Q: What does mBJ give for ZrCoBi (F-43m)?
A: The average electron effective mass is 1.59 mₑ.

Q: What does LDA give for SrPbTi2O6 (P4/mmm) (-2% biaxial strain in the (001) plane) (remark: doubtful)?
A: The average electron effective mass is 0.59 mₑ.

Q: What does SCAN give for titanium dioxide-II (Pbcn, orthorhombic) (remark: doubtful)?
A: The average electron effective mass is 2.04 mₑ.
In the lab, TiO2 (anatase, I41/amd) shows an electron mass of 1 m_e (approximate).

Task: estimate the r²SCAN result for PbHfLaKO₆ (F4̄3m, cubic) (remark: doubtful).
Answer: average electron effective mass 5.20 mₑ

Q: What does GGA-PBE give for hafnium silicate (P2₁, monoclinic)?
A: The average electron effective mass is 0.66 mₑ.

Task: estimate the PBE+D4 result for Na₆Se₂O₈FCl (Fm3̄m, cubic) (on the lattice of Na6S2O8FCl).
Answer: average electron effective mass 0.56 mₑ

Q: What does mBJ give for SnPbSr₂O₆ (Fm3̄m, cubic) (on the lattice of Sr2TiSnO6)?
A: The average electron effective mass is 0.24 mₑ.

Task: estimate the r²SCAN result for TaPbAsO₆ (P312, trigonal).
Answer: average electron effective mass 0.62 mₑ